First-principles data

- the reaction CH3C* + O* → CH2C* + OH* on Ru(10-11): harmonic transition-state theory on rev-vdW-DF2 (remark: this method missed its lab check on barriers) log10 of the forward reaction rate per site in s⁻¹ at unit coverages and 200 °C -1.7, log10 of the forward reaction rate per site in s⁻¹ at unit coverages and 300 °C 0.8, log10 of the forward reaction rate per site in s⁻¹ at unit coverages and 400 °C 2.6, log10 of the backward rate constant in site⁻¹ s⁻¹ at 300 °C and unit coverages 6.5